Computed values

Calculations on HfCo5 [F-43m, #216] with r2SCAN yield a net magnetic moment μ of 1.29 μB/atom.